N at the Σ = 9 (114)[1-10] symmetric tilt grain boundary in fcc Rh, 0.82 solute atoms per nm² by DFT-r2SCAN (remark: this method missed its lab check) → segregation energy from its most stable site in bulk Rh (negative if bound) (most stable site) -1.25 eV